Computed values

[DFT (PBEsol)] monoclinic FeAuSb4 [P2_1/c] (remark: without LO-TO splitting): highest-frequency Γ mode without LO–TO splitting = 283 cm-1
[r2SCAN meta-GGA] NbCo2Ni [R-3m] (remark: doubtful; without LO-TO splitting): highest-frequency Γ mode without LO–TO splitting = 292 cm-1